substitutional Mn on the Ni site of the Σ9(221)[1-10] symmetric tilt grain boundary in CsCl-type NiAl, 4.06 solute atoms per nm²
functional: LDA + Landauer transport
remark: the same calculation in r2SCAN missed its lab check on pure metals' clean boundaries; a lower structure may exist; the functionals differ widely on the added resistance; what a magnetic solute adds depends strongly on the functional; may not be converged
RA of the spin-up channel alone: 2.03 fΩ m²
spin-down areal resistance: 2.35 fΩ m²

Mn at the grain boundary of a Σ7 (321)[-111] symmetric tilt bicrystal of fcc Cu, substituting for Cu, 1.05 solute atoms per nm²
functional: PBEsol + Landauer transport
remark: the same calculation in r2SCAN missed its lab check on pure metals' clean boundaries; the functionals differ widely on the added resistance; what a magnetic solute adds depends strongly on the functional; may not be converged
RA of the spin-up channel alone: 0.313 fΩ m²
spin-down areal resistance: 0.398 fΩ m²

Mn substituting for Cu at the Σ5 (310)[001] symmetric tilt grain boundary in θ-CuAl2, 1.1 solute atoms per nm²
functional: r2SCAN + Landauer transport
remark: this method missed its lab check on pure metals' clean boundaries; may include another fault beside the boundary; the solute hardly binds there; the solute's site lies off the boundary plane; the functionals differ widely on the added resistance; what a magnetic solute adds depends strongly on the functional; the functionals differ on the solute's moment; may not be converged
RA of the spin-up channel alone: 1.05 fΩ m²
spin-down areal resistance: 1.38 fΩ m²